At the r²SCAN+rVV10 level, monoclinic MgCl2·2H2O [C2/m, monoclinic] shows a bulk modulus B_0 of 28 GPa.
At the r²SCAN level, monoclinic Ir2Sr2Ge [C2/c, monoclinic] shows a bulk modulus B_0 of 88 GPa.